First-principles data

Formula, Space group, System, Method, Remark, Local p-channel spin population (PAW-sphere projection) [electrons]
o-hafnia, "Pca21, No. 29", "Ta_Hf–Zr_Hf center, charge -1, spin 1, about C1 symmetry, nucleus: O with 1 Hf at 2.01 Å, 1 Zr at 2.08 Å and 1 Ta at 2.16 Å, 2.16 Å from the atom with the most spin", HSE06, the electron may be partly the host's own, 0.003